DFT results

LiPt₆Zn in P4/mmm, no. 123, neutral Bᵢ, 32-atom supercell, elemental reference states
functional: PBEsol
defect formation enthalpy ΔHf: 0.6 eV

TaNbP₂ in Cm, no. 8, neutral P(Ta) (site 1 of 3), 36-atom supercell, elemental reference states
functional: MACE-MPA-0 (machine-learned potential)
defect formation enthalpy ΔHf: 3.0 eV

CuP2 in P21/c, neutral P vacancy (5-fold site), 24-atom cell, P-rich
functional: LDA
remark: doubtful: it includes the strain energy of another functional's geometry
defect formation enthalpy ΔHf: 2.6 eV

CsK3Cl4 in Pm-3m, neutral K vacancy, 32-atom cell, from the pure elements
functional: PBE
defect formation enthalpy ΔHf: 4.8 eV

TaNb₂CN₂ in P-6m2, no. 187, neutral Nb(Ta), biaxial ε∥ = +1.5%, (0001) plane in the ordered lattice's basis, cell size 24 atoms, μi at pure-element values
functional: PET-OMat-S (machine-learned potential)
defect formation enthalpy ΔHf: 0.2 eV

Mg₅ZnO₆ in Cmmm, no. 65, neutral V(Mg) (site 2 of 3), 24-atom supercell, elemental reference states
functional: LDA
remark: doubtful: it includes the strain energy of another functional's geometry
defect formation enthalpy ΔHf: 8.4 eV

Pt2Al3 in P-3m1, neutral Pt-on-Al antisite (11-fold site), under -0.8% of biaxial strain in the (0001) plane, 45-atom cell, Al-rich
functional: PBEsol
remark: doubtful
defect formation enthalpy ΔHf: 4.0 eV

tetradymite-type Bi₂Se₂Te, neutral Bi(Se), 35-atom supercell, elemental reference states
functional: PBE+D3(BJ)
defect formation enthalpy ΔHf: 1.1 eV

Mg₂CdZnO₄ in Cm, no. 8, neutral V(Mg) (site 2 of 2), 32-atom supercell, elemental reference states
functional: PBE
defect formation enthalpy ΔHf: 7.7 eV

YSc₂InN₄ in I-4m2, no. 119, neutral Sc(In), 32-atom supercell, elemental reference states
functional: LDA
remark: doubtful: it includes the strain energy of another functional's geometry
defect formation enthalpy ΔHf: -4.8 eV

NiS in P42/mmc, neutral H interstitial, 32-atom cell, S-rich
functional: PBEsol
remark: doubtful: it includes the strain energy of another functional's geometry
defect formation enthalpy ΔHf: -0.6 eV

hexagonal tungsten mononitride in P-6m2, no. 187, neutral V(N), supercell of 36 atoms, under tungsten-rich conditions
functional: r2SCAN+SOC
remark: doubtful: it includes the strain energy of another functional's geometry
defect formation enthalpy ΔHf: -0.5 eV